First-principles data

With r²SCAN, we obtain for trigonal HgCd2SSe2 (space group P3m1, No. 156) a formation energy of -0.60 eV per atom.
Calculations on hexagonal KGdPo2 (space group P63/mmc, No. 194) with r²SCAN (remark: without LO-TO splitting) yield a top zone-centre optical mode of 142 cm-1.
Calculations on tetragonal BeZnS2 (space group P-4m2, No. 115) (uniaxial strain ∥ [001]: -1.5%) with PET-OMat-S (machine-learned potential) yield a strain energy of 1.039 meV/atom and a uniaxial normal stress (compression negative) of -1.256 GPa.
With M06-2X, we obtain for trigonal BGaAlP3 (space group P3m1, No. 156) a theoretical bandgap of 3.88 eV.
With PET-MAD-S 1.6 (machine-learned potential), we obtain for tetragonal BaCaPt2N2 (space group P-4m2, No. 115) (remark: without LO-TO splitting) a top zone-centre optical mode of 789 cm-1.
Calculations on tetragonal Y4P3Se (space group I4/mmm, No. 139) with vdW-DF yield a theoretical bandgap of 0.00 eV.
With PBEsol, we obtain for Be3ZnS2Se2 (space group R3m) (-1.5% biaxial strain in the (0001) plane) a static k value of 8.2.
With BEEF-vdW, we obtain for tetragonal ordered WGe0.5Si1.5 (space group P4mm, No. 99) an average DOS within approximately ±0.2 eV of the Fermi level of 0.126 states/eV per atom.
Calculations on tetragonal ScGeSb (space group P4/nmm, No. 129) with PBEsol (remark: doubtful) yield an ωp ∥ c of 3.399 eV.
With WC, we obtain for rhombohedral LaBiRuAlO6 (space group R3, No. 146) (at 12 GPa) a magnetic moment of 0.08 μ_B/atom.
Calculations on tetragonal NbAu4 (space group I4/m, No. 87) with PET-OMat-S (machine-learned potential) yield a lowest Γ-point phonon frequency excluding acoustic modes (imaginary reported as negative) of 69.23 cm-1.
With PBEsol, we obtain for cubic CuZn3Te4 (space group P-43m, No. 215) (+1% isotropic strain within the (110) plane) a lowest Γ-point phonon frequency excluding acoustic modes (imaginary reported as negative) of 55.55 cm-1.